Computed values

gas-phase reaction Sc(C5Me5)3 → Sc(C5Me5)2 + C5Me5 | a collision-limit estimate on r2SCAN-D4//PBE0-D3(BJ) (remark: not checked against measurements) | log10 of an upper bound on the high-pressure rate constant in s⁻¹ (200 °C): 10.1 | log10 of an upper bound on the high-pressure rate constant in s⁻¹ (300 °C): 12.3
β-Si3N4(0001) with NH2 and NH coverages of 6.0 and 6.0 nm⁻², band of the rock of NH2 bonded to Si (mixed with the Si-N stretch of NH2 bonded to Si; motion of the slab's own bonds; the lower in wavenumber of 2 such; one mode per cell) at the reacting site after the step N-H* + HfBr4 → N-HfBr3* + HBr, A_cell = 1.5 nm² | DFT (PBEsol) (remark: not checked against measurements; the product may have lower forms; less sure, as it couples to atoms that were held; rough, from few k-points) | infrared intensity (per cell, summed over both in-plane directions): 44 km/mol
C2H6 on the fluorinated (111) surface of bixbyite In2O3 carrying 3.4 bridging F atoms per nm², coverage 0.56 × 10¹⁴ cm⁻², molecular state | r2SCAN+rVV10 | shortest nonbonded distance from adsorbate H to surface In: 2.57 Å | largest change in C-H bond length on adsorption: 0.007 Å | largest change in C-C bond length on adsorption: 0.000 Å
cubic yttrium(III) oxide (No. 206), N–vacancy complex (N_O–V_O), charge 0, spin 1/2, about C1 symmetry, nucleus: Y with 4 O at 2.20 to 2.34 Å and 1 N at 2.25 Å, 4.25 Å from the atom with the most spin | r2SCAN on HSE06 geometries (remark: hardly checked against measurements for such a metal; the orbital term is left out, and may be large; the isotropic part lacks core polarization) | isotropic ⁸⁹Y hyperfine coupling a: -38.7 MHz | axial ⁸⁹Y hyperfine coupling b (A∥ = a + 2b): -3.87 MHz
COOH adsorbed on Mo(110) precovered with 5.3 I per nm², 1.12 nm² cell | RPBE//rev-vdW-DF2 (remark: the same calculation in rev-vdW-DF2 missed its lab check on clean surfaces) | formation energy (against H2O(g), CH4(g) and H2(g)): 2.38 eV | change in adsorption energy from the clean surface (positive if weaker): 0.84 eV
a-InZnO (In:Zn = 2:1), In atom (bonded to 6 O at 2.08 to 2.40 Å), melt-quench model no. 3, without defects | DFT (r2SCAN) (remark: such values missed their lab check, which had only other elements; a learned potential made the glass) | quadrupole coupling C_Q of ¹¹⁵In: -139 MHz | field-gradient asymmetry η: 0.34
amorphous InGaZnO4 with a surface OH density of 6.9 nm⁻², band of the bend of OH bonded to two Zn (mixed with the bend of OH bonded to Ga; the higher in wavenumber of 2 such; one mode per cell) at the reacting site after the step O-H* + O-ZnEt* → (O)2Zn* + C2H6 (earlier: ZnEt2 binds at O-H and loses Et as C2H6), A_cell = 1.2 nm² | DFT (PBEsol) (remark: not checked against measurements; one small patch, and a learned potential made the glass; the product may have lower forms) | infrared intensity (per cell, field normal to the surface): 1.4 km/mol
AlSb (aluminium antimonide), substitutional P on the Al site (P_Al), q = +1, spin S = 1/2 | DFT (r2SCAN) | displacement of P from the lattice site: 0.01 Å
the gas-phase ligand exchange PtH2(CH3)Cp + SiH4 → PtH3Cp + SiH3CH3 | PBE0-D3(BJ)//ωB97X-D3(BJ) (remark: not checked against measurements) | reaction enthalpy at 298 K: -68.3 kJ/mol
clean W(110), Al atom (bonded to 2 C and Cl, and to 3 W of the surface) of intact adsorbed AlMe2Cl, adsorbate coverage of 0.88 per nm² | RPBE ΔSCF on r2SCAN+rVV10 geometries (remark: its lab check passed, but had no case like this; its calibration, in a metal, may not carry over; at best metastable, as a reacted form is lower) | core-level Al 2p3/2 binding energy (from the Fermi level, calibrated to one measured line): 72.75 eV
ZnO (zinc monoxide), substitutional Pb on the Zn site (Pb_Zn), total spin moment of 0 μB in the +2 charge state and 1 μB in the +1 charge state | DD-r2SCAN (remark: such values missed their lab check) | relaxation energy (charge +2, from the geometry of charge +1): 0.96 eV | Huang Rhys factor (charge +2, from the geometry of charge +1): 19 | effective phonon energy (charge +2, along the +2/+1 configuration coordinate): 48 meV | relaxation energy (charge +1, from the geometry of charge +2): 0.91 eV | Huang Rhys factor (charge +1, from the geometry of charge +2): 20 | effective phonon energy (charge +1, along the +2/+1 configuration coordinate): 42 meV
reaction Cu(hfac)(cod)* → Cu(CF3C(O)CC(CF3)O)(cod)* + H* on Al-terminated θ-CuAl2(001) precovered with 1.6 CH3CH(CH2)CH3 per nm², 1.83 nm² cell, cod: 1,5-cyclooctadiene, hfac: hexafluoroacetylacetonate | harmonic transition-state theory on RPBE//rev-vdW-DF2 (remark: the surface itself rearranges; an adsorbed state may be short-lived; it may split as it lands; the layer has a lower arrangement that the search missed; the layer rearranges into a lower form than its reference; may be too fast, as any rise to the separated fragments isn't counted) | log10 of the forward rate constant in s⁻¹ (200 °C): -5.8 | log10 of the forward rate constant in s⁻¹ (300 °C): -2.4 | log10 of the forward rate constant in s⁻¹ (400 °C): 0.0
amorphous InGaZnO_x (In/Ga/Zn molar ratio 2/1/2), O atom (bonded to 1 Ga and 2 Zn at 1.83 to 2.00 Å), melt-quench model no. 5, without defects | DFT (r2SCAN) (remark: such values missed their lab check; a learned potential made the glass) | quadrupole coupling C_Q of ¹⁷O: 2.19 MHz | field-gradient asymmetry η: 0.51
Si(100)(2×1) with 0.5 ML OH and 0.5 ML H paired on each dimer, with OH confined to one side of the row, N atom (in a molecule with no bond to the surface; bonded to 2 H and C; accepting an H bond from O, donating an H bond to O) of intact adsorbed BuNH2, adsorbate coverage of 0.85 per nm² | r2SCAN ΔSCF on r2SCAN+rVV10 geometries (remark: the surface is metastable, as it has a lower form) | core-level N 1s binding energy (from the vacuum level of the adsorbate-free surface, calibrated to one measured line): 403.64 eV
gas-phase ligand exchange BBr3 + Al(N(CH3)2)3 → BBr2N(CH3)2 + Al(N(CH3)2)2Br | ωB97X-D3(BJ) | B-N distance (new bond in the first product): 1.39 Å | B-N Mayer bond order (new bond in the first product): 1.54 | Hirshfeld charge on the B in the first product: 0.12 e | Al-Br distance (new bond in the second product): 2.26 Å | Al-Br Mayer bond order (new bond in the second product): 1.12 | Hirshfeld charge on the Al in the second product: 0.54 e
amorphous InGaZnO_x (In/Ga/Zn molar ratio 2/1/1), Ga atom (bonded to 4 O; 3.84 Å from the defect) at an O vacancy (charge +2; the missing O was bonded to 1 In, 2 Ga and 1 Zn; nearest metals In at 1.9 Å, Ga at 2.2 Å, Zn at 2.2 Å, Ga at 2.3 Å and Zn at 2.9 Å) | DFT (r2SCAN) (remark: not checked against measurements; a learned potential made the glass; without the cell's charged background, about 0.2 eV higher per unit of positive charge; with the core hole its sign may differ) | initial-state Ga 1s binding-energy shift (relative to its element's mean in the defect-free film): 0.04 eV | initial-state Ga 1s binding-energy shift (relative to the same atom without the defect): 0.24 eV
ordered Hf0.5Zr0.5O2 (No. 7), Al–Y complex (Al_Hf–Y_Hf), polar orthorhombic phase, Hf and Zr in alternate (001) planes, charge -2, atom: O with 1 Al at 2.00 Å, 2 Zr at 2.08 to 2.22 Å and 1 Y at 2.45 Å, 2.0 Å from the defect | r2SCAN ΔSCF (remark: such values missed their lab check) | core-level O 1s binding-energy shift (relative to the same site in the perfect crystal): -0.70 eV | core-level O 1s binding-energy shift (relative to the mean over O's sites in the perfect crystal): -0.47 eV | initial-state part of the O 1s shift (relative to the same site in the perfect crystal): -0.73 eV | final-state (screening) part of the O 1s shift (relative to the same site in the perfect crystal): 0.03 eV
a-InGaO (In:Ga = 2:1), Ga atom (bonded to 4 O at 1.81 to 1.95 Å), melt-quench model no. 7, without defects | DFT (r2SCAN) (remark: such values missed their lab check; a learned potential made the glass; the sign means little, as η is near 1) | quadrupole coupling C_Q of ⁷¹Ga: 21.9 MHz | field-gradient asymmetry η: 0.98
H2O on acac-precovered Rh(111) (1.9 acac/nm²), 1.57 nm² cell, acac: acetylacetonate | rev-vdW-DF2 (remark: this method missed its lab check on clean surfaces) | adsorption energy (negative if bound): -0.80 eV
InP(110) at zero adsorbate coverage, etch step (*P)2(*PF)InF → the surface without it + InF(g) (InF leaving; once the site has reacted with 1 F2), A = 1.47 nm² per surface cell | r2SCAN+rVV10 (remark: not checked against measurements) | reaction energy (to the separated products): 2.78 eV
Cl interstitial in amorphous Ga-Zn-O (Ga:Zn = 1:1), at a site where it is a chloride anion at net charge -1, Cl bound to Zn neighbors at 2.34 and 2.34 Å, electron chemical potential at the CBM, μ_Cl = ½μ(Cl2) | HSE06 (relaxed in HSE06) (remark: a learned potential made the glass; not checked against measurements; one site in one model) | formation energy (charge -1): -1.15 eV
fluorine-terminated rutile SnO2(110) at 9.3 F nm⁻², reaction Sn(SCH3)2* + F* + CH3SH(g) → Sn(SCH3)3* + HF(g) at a top Sn atom (originally bonded to 5 O and 1 F), A = 1.29 nm² per surface cell | rev-vdW-DF2//r2SCAN+rVV10 (remark: not checked against measurements; a state may be metastable; sensitive to the slab's thickness) | reaction energy of the ligand's uptake: -0.51 eV
conversion of adsorbed CH3CH2I to adsorbed CH3CHI plus adsorbed hydrogen on Ru(0001) covered beforehand by 1.3 COD per nm², 1.59 nm² cell, cod: 1,5-cyclooctadiene | RPBE//rev-vdW-DF2 (remark: a lower path, on which other bonds change too, may exist; a reactant or product has no intact minimum; further bonds break past the saddle) | activation barrier from the adsorbed reactant: 0.99 eV
AlN (aluminium nitride), Si–vacancy complex (Si_Al–V_N), charge -3, spin 1/2, about Cs symmetry, nucleus: N with 4 Al at 1.88 to 1.93 Å, 3.8 Å from the atom with the most spin, mean of 2 alike | hybrid DFT (HSE06) | principal ¹⁴N hyperfine value (smallest in size): 9.51 MHz | principal ¹⁴N hyperfine value (middle in size): 9.58 MHz | principal ¹⁴N hyperfine value (largest in size): 14.2 MHz | core-polarization part of the isotropic ¹⁴N hyperfine coupling: -1.33 MHz
the gas-phase oxidative addition Ru(Me-amd)2(CO) + CH3CH2I → Ru(Me-amd)2(C2H5)I(CO), Me-amd: N,N'-dimethylacetamidinate | ωB97M-V//ωB97X-D3(BJ) (remark: this method missed its lab check on activation energies; backside and radical paths weren't searched) | activation enthalpy at 298 K (from separated reactants, singlet path): 57.9 kJ/mol
Nb_Mo in MoSi2(110) (tetragonal, Mo/Si termination, site depth 4.6 Å) | r2SCAN+rVV10 on rescaled rev-vdW-DF2 geometries (remark: the same calculation in rev-vdW-DF2 missed its lab check on pure metals) | substitution energy (Nb taken from solid Nb, Mo returned to solid Mo): 0.24 eV
m-zirconium oxide, Hf–F complex (Hf_Zr–F_i), charge -1, atom: Hf with 7 O at 2.05 to 2.26 Å, part of the defect | PBEsol ΔSCF on r2SCAN geometries (remark: such values missed their lab check, which had only other elements; the frozen core may make Hf's shifts 10 to 20% too large) | core-level Hf 4f binding-energy shift (relative to Hf on Zr's site at charge 0): -0.18 eV
Pb2ZrTiO6 (R3m), Ir on Ti's site | DFT (r2SCAN) (remark: this charge state isn't settled) | Bader charge of the Ir atom (defect charge +4): 2.41 e
bare WC(0001), ending in W, ordered monolayer of the thiol C6H6S (R-SH → RS* + ½ H2, R = phenyl), 1-molecule cell, 3.42 molecules/nm² | BEEF-vdW on rev-vdW-DF2 geometries (remark: not checked against measurements; a ring has leant over, and binds through its carbons) | reaction energy per molecule (from the uncoated surface and the gas, negative if favourable): -1.93 eV
beta-gallia, Li–Si complex (Li_Ga–Si_Ga), charge -1, at a 4-fold site of Ga and a 6-fold site of Ga, C1 symmetry, local vibrational mode: the highest of 4, mainly a stretch of O-Si | RPBE at r2SCAN's lattice (remark: its lab check passed, but had no case like this) | harmonic wavenumber: 950 cm-1
polar orthorhombic (Pca21) ZrO2 with La on 6.25% of the cation sites and H on 3.12% of the anion sites, stress-free, one quasi-random Zr30La2O62H2 cell, uniform polarization reversal with oxygen crossing the cation planes, through Pbcm | DFT (PBEsol) (remark: not checked against measurements) | switching barrier: 128.4 meV per formula unit | energy of the reversed state relative to the start, with the dopants left in place: -0.1 meV per formula unit | spontaneous polarization (half the charge switched along c): 65.4 μC/cm²
C_N substitutional defect in the TiN(001)/m-HfO2(010)/TiN(001) heterostructure with 7.5 O/nm² in excess, at interface 1, in the electrode monolayer next to the oxide, with 5 Ti–defect bonds, 9.4×10¹³ cm⁻² | hybrid DFT (HSE06) (remark: one site in one model) | Bader charge of the C atom: -1.70 e